First-principles data

Compound; System; Theory; Remark; Electron-impact ionization rate constant (Maxwellian EEDF, T_e = 2 eV) [m³/s]; Electron-impact ionization rate constant (Maxwellian EEDF, T_e = 3 eV) [m³/s]; Electron-impact ionization rate constant (Maxwellian EEDF, T_e = 5 eV) [m³/s]; Electron-impact ionization rate constant (Maxwellian EEDF, T_e = 10 eV) [m³/s]
gaseous CoCp(CO); name: carbonyl(cyclopentadienyl)cobalt; binary-encounter-Bethe (BEB) theory on Hartree-Fock orbitals with an ωB97M-V threshold; "not checked against measurements; Hartree-Fock's electronic state may differ from DFT's"; 6.3e-16; 3.8e-15; 2.1e-14; 1e-13
gaseous ZnCl2(AsH3); name: (arsine)dichlorozinc; binary-encounter-Bethe (BEB) theory on Hartree-Fock orbitals with an ωB97M-V threshold; not checked against measurements; 2.8e-16; 2.6e-15; 1.8e-14; 9.7e-14
gaseous Ir(hfac); name: (hexafluoroacetylacetonato)iridium; binary-encounter-Bethe (BEB) theory on Hartree-Fock orbitals with an ωB97M-V threshold; "not checked against measurements; Hartree-Fock's electronic state may differ from DFT's"; 6.9e-16; 4.3e-15; 2.4e-14; 1.2e-13
gaseous SiH(SiH3)2; name: hydridobis(silyl)silicon; binary-encounter-Bethe (BEB) theory on Hartree-Fock orbitals with an ωB97M-V threshold; not checked against measurements; 6.2e-16; 4.1e-15; 2.3e-14; 1.1e-13
gaseous ClO2; name: chlorine dioxide; binary-encounter-Bethe (BEB) theory on Hartree-Fock orbitals with an ωB97M-V threshold; "not checked against measurements; its ionization threshold is unsure"; 4.2e-17; 4.5e-16; 3.8e-15; 2.5e-14
gaseous Sn(OMe)3; name: trimethoxotin; binary-encounter-Bethe (BEB) theory on Hartree-Fock orbitals with an ωB97M-V threshold; not checked against measurements; 3e-16; 2.5e-15; 1.7e-14; 9.8e-14
gaseous BCl(OiPr); name: chloro(isopropoxo)boron; binary-encounter-Bethe (BEB) theory on Hartree-Fock orbitals with an ωB97M-V threshold; not checked against measurements; 3.3e-16; 2.4e-15; 1.6e-14; 8.6e-14
gaseous GaFI2; name: fluorodiiodogallium; binary-encounter-Bethe (BEB) theory on Hartree-Fock orbitals with an ωB97M-V threshold; not checked against measurements; 4.5e-16; 3.7e-15; 2.2e-14; 1e-13
gaseous InF3(NHMe2); name: (dimethylamine)trifluoroindium; binary-encounter-Bethe (BEB) theory on Hartree-Fock orbitals with an ωB97M-V threshold; not checked against measurements; 5.6e-17; 7.7e-16; 7.8e-15; 5.9e-14
gaseous Sn(OH)3; name: trihydroxotin; binary-encounter-Bethe (BEB) theory on Hartree-Fock orbitals with an ωB97M-V threshold; not checked against measurements; 1.5e-16; 1.2e-15; 8.8e-15; 5e-14
gaseous TaO2(OH); name: hydroxodioxotantalum; binary-encounter-Bethe (BEB) theory on Hartree-Fock orbitals with an ωB97M-V threshold; "not checked against measurements; Hartree-Fock's electronic state may differ from DFT's"; 1.2e-16; 1.2e-15; 8.8e-15; 5.1e-14
gaseous NbMe5; name: pentamethylniobium; binary-encounter-Bethe (BEB) theory on Hartree-Fock orbitals with an ωB97M-V threshold; "not checked against measurements; Hartree-Fock's electronic state may differ from DFT's"; 6.2e-16; 4.7e-15; 2.9e-14; 1.5e-13
gaseous SnCl4(PH3); name: tetrachloro(phosphine)tin; binary-encounter-Bethe (BEB) theory on Hartree-Fock orbitals with an ωB97M-V threshold; not checked against measurements; 3e-16; 3.1e-15; 2.4e-14; 1.3e-13
gaseous WHCl2; name: dichlorohydridotungsten; binary-encounter-Bethe (BEB) theory on Hartree-Fock orbitals with an ωB97M-V threshold; "not checked against measurements; Hartree-Fock's electronic state may differ from DFT's"; 2.8e-16; 2.3e-15; 1.5e-14; 8.1e-14
gaseous Hf(MeCp)(NMe2)2; name: bis(dimethylamido)(methylcyclopentadienyl)hafnium; binary-encounter-Bethe (BEB) theory on Hartree-Fock orbitals with an ωB97M-V threshold; "not checked against measurements; Hartree-Fock's electronic state may differ from DFT's"; 2.8e-15; 1.3e-14; 5.9e-14; 2.5e-13
gaseous MoO2Cl(OMe); name: chloro(methoxo)dioxomolybdenum; binary-encounter-Bethe (BEB) theory on Hartree-Fock orbitals with an ωB97M-V threshold; "not checked against measurements; Hartree-Fock's electronic state may differ from DFT's"; 1.2e-16; 1.4e-15; 1.1e-14; 7.2e-14
gaseous PhNMe2; name: N,N-dimethylaniline; binary-encounter-Bethe (BEB) theory on Hartree-Fock orbitals with an ωB97M-V threshold; not checked against measurements; 1e-15; 5.9e-15; 3.1e-14; 1.4e-13
gaseous Mo(CF3)Cl5; name: pentachloro(trifluoromethyl)molybdenum; binary-encounter-Bethe (BEB) theory on Hartree-Fock orbitals with an ωB97M-V threshold; "not checked against measurements; Hartree-Fock's electronic state may differ from DFT's"; 2.5e-16; 2.6e-15; 2.1e-14; 1.3e-13
gaseous AlHF2; name: difluorohydridoaluminium; binary-encounter-Bethe (BEB) theory on Hartree-Fock orbitals with an ωB97M-V threshold; not checked against measurements; 2.1e-17; 3e-16; 3e-15; 2.2e-14
gaseous AlH3(thf); name: trihydrido(tetrahydrofuran)aluminium; binary-encounter-Bethe (BEB) theory on Hartree-Fock orbitals with an ωB97M-V threshold; not checked against measurements; 4.7e-16; 3.5e-15; 2.1e-14; 1.1e-13
gaseous Pt(cod); name: (1,5-cyclooctadiene)platinum; binary-encounter-Bethe (BEB) theory on Hartree-Fock orbitals with an ωB97M-V threshold; "not checked against measurements; Hartree-Fock's electronic state may differ from DFT's"; 1.3e-15; 8.1e-15; 4.4e-14; 2e-13
gaseous RuCl2(CO)4; name: tetracarbonyldichlororuthenium; binary-encounter-Bethe (BEB) theory on Hartree-Fock orbitals with an ωB97M-V threshold; "not checked against measurements; Hartree-Fock's electronic state may differ from DFT's"; 5e-16; 3.9e-15; 2.5e-14; 1.3e-13
gaseous SnMe3(acac); name: (acetylacetonato)trimethyltin; binary-encounter-Bethe (BEB) theory on Hartree-Fock orbitals with an ωB97M-V threshold; not checked against measurements; 6.4e-16; 4.9e-15; 3.2e-14; 1.7e-13
gaseous Ru(chd)(CO); name: carbonyl(1,3-cyclohexadiene)ruthenium; binary-encounter-Bethe (BEB) theory on Hartree-Fock orbitals with an ωB97M-V threshold; "not checked against measurements; Hartree-Fock's electronic state may differ from DFT's"; 1.1e-15; 6.6e-15; 3.5e-14; 1.6e-13
gaseous TaCl3Br2; name: dibromotrichlorotantalum; binary-encounter-Bethe (BEB) theory on Hartree-Fock orbitals with an ωB97M-V threshold; "not checked against measurements; Hartree-Fock's electronic state may differ from DFT's"; 3.1e-16; 3.2e-15; 2.4e-14; 1.4e-13
gaseous Te(SiMe3)2; name: bis(trimethylsilyl)tellurium; binary-encounter-Bethe (BEB) theory on Hartree-Fock orbitals with an ωB97M-V threshold; not checked against measurements; 1.5e-15; 9e-15; 4.9e-14; 2.3e-13
gaseous Sn(allyl)Cl3; name: (allyl)trichlorotin; binary-encounter-Bethe (BEB) theory on Hartree-Fock orbitals with an ωB97M-V threshold; not checked against measurements; 3.3e-16; 3.1e-15; 2.3e-14; 1.3e-13
gaseous W(CO)(NH3); name: ammine(carbonyl)tungsten; binary-encounter-Bethe (BEB) theory on Hartree-Fock orbitals with an ωB97M-V threshold; "not checked against measurements; Hartree-Fock's electronic state may differ from DFT's"; 2.5e-15; 1e-14; 3.7e-14; 1.2e-13
gaseous ZnCl(NH2); name: amidochlorozinc; binary-encounter-Bethe (BEB) theory on Hartree-Fock orbitals with an ωB97M-V threshold; not checked against measurements; 1.9e-16; 1.7e-15; 1.1e-14; 5.7e-14
gaseous Ru(allyl)I(CO)2; name: (allyl)dicarbonyliodoruthenium; binary-encounter-Bethe (BEB) theory on Hartree-Fock orbitals with an ωB97M-V threshold; "not checked against measurements; Hartree-Fock's electronic state may differ from DFT's"; 1.2e-15; 7.2e-15; 3.7e-14; 1.7e-13
gaseous CF2I; name: difluoroiodomethyl radical; binary-encounter-Bethe (BEB) theory on Hartree-Fock orbitals with an ωB97M-V threshold; not checked against measurements; 2.6e-16; 2e-15; 1.2e-14; 5.6e-14
gaseous GeHI; name: iodogermylene; binary-encounter-Bethe (BEB) theory on Hartree-Fock orbitals with an ωB97M-V threshold; not checked against measurements; 6.4e-16; 4.3e-15; 2.3e-14; 9.4e-14